| compound | system | theory | remark | energy relative to the rutile phase [meV per formula unit] |
|---|---|---|---|---|
| α-PbO2-type TiO2 with 4 P for Ti and 1 Ti vacancy in 12 formula units | lowest arrangement found, stress-free | PBEsol | the same calculation in r2SCAN+rVV10 missed its lab check; the rutile cell is partly reconstructed; the α-PbO2-type cell is probably only metastable; the α-PbO2-type cell is partly reconstructed; these methods wrongly put other TiO2 phases below rutile; the α-PbO2-type cell's phonons weren't tested | 166.5 |